Simulation summary

Crystal, Space group, System, Functional, Remark, Result
orthorhombic YSO, Cmce, "neutral Y vacancy defect (VY), 36-atom cell", r²SCAN, -, mean outward displacement of first-shell atoms from the defect site 0.240 angstrom; maximum host-atom displacement 0.263 angstrom
CrSnO4, I-4m2, -, HSEsol, -, maximum atom-resolved spin moment 1.957 Bohr magnetons
Pt3TeSe4S, Cm, -, HSE06+D3(BJ), doubtful: it includes the strain energy of another functional's geometry, formation enthalpy -0.45 eV per atom
orthorhombic Ba5Ga2Sb, Fmmm, "neutral Ga vacancy defect (VGa) (site 2 of 2), 32-atom cell", r²SCAN, -, density of electronic states g(E) within roughly 0.4 eV on either side of the Fermi level 0.831 states/eV per atom
Nb3Co, Pm-3n, "Rh substituting for Co, 1 in 8", HSE, -, energy of substitution -2.02 eV
LiNbO3-type MgTiO3, R3c, "Mg-site Sn (SnMg), 1 in 8", BEEF-vdW, -, energy of substitution 4.89 eV
cubic YScPt2, Fm-3m, -, GGA-PBEsol, -, min. optical phonon freq. at Γ (imag. as negative) 48.52 cm^-1
monoclinic K2PtTe2, C2/m, "Te-site Sb (SbTe), 1 in 14", GGA-PBEsol, -, energy of substitution 1.24 eV